crystal; space group; case; functional; average bond length from Hg to its 10 closest atoms [Å]
LaCuHgAu; Amm2; 1 + 1 superlattice; r2SCAN; 3.054